First-principles data

BiW on a-HfO$_{2}$ | r2SCAN with HSE06 band edges (remark: a learned potential made the glass; doubtful) | hole barrier height 3.68 eV